Q: What does RPBE give for an interstitial C solute at the symmetric Σ5 (210) grain boundary with tilt axis [001] in CsCl-structure NiAl (solute coverage 1.36 atoms/nm²) (remark: not checked against measurements)?
A: The minimum E_seg with respect to an equivalent bulk NiAl site (negative if bound) is -1.57 eV.